Simulation summary

Be$_4$Gd$_7$LaO$_{16}$ in P1, #1
functional: DFT (r2SCAN)
remark: the magnetic order is undecided
total magnetic moment per atom: 0.25 μB per atom

BiBa$_2$F in Cmcm, #63
functional: DFT (r2SCAN)
computed E$_{gap}$: 0.78 eV